DFT results

* Ti<sub>3</sub>Pd<sub>5</sub>–Ge(001) interface: r2SCAN interface energy 0.41 J/m²
* junction between CdSe<sub>0.625</sub>Te<sub>0.375</sub> and Zn<sub>0.3125</sub>Mg<sub>0.6875</sub>Te, coherently strained to (001)-oriented MgSe<sub>0.4375</sub>Te<sub>0.5625</sub>: HSE06 + SOC electron barrier from the first layer into the second 1.264 eV, hole barrier from the first layer into the second 0.138 eV, calculated first layer's gap 1.128 eV, calculated second layer's gap 2.530 eV